Simulation summary

compound	case	method	remark	shortest bond from adsorbate N to surface Ta [Å]
SiH(NMe2)3 adsorbed on bare cubic TaN(100), distorted	non-dissociative adsorption, θ = 0.65 nm⁻²	vdW-DF2	the thin slab distorts; the surface is metastable, as it has a lower form	2.33
atomic nitrogen adsorbed on the clean (110) facet of Ta	adsorbate loading of 0.81 per nm²	rev-vdW-DF2	-	2.02